Computed values

| formula | space group | system | method | energy relative to the unstrained cell [meV/atom] | mean in-plane stress, positive in tension [GPa] |
|---|---|---|---|---|---|
| Cs2AgCuBr6 | I4/mmm, No. 139 | +3% (001) biaxial strain | PET-MAD-S 1.6+D3(BJ) (machine-learned potential) | 9.023 | 1.369 |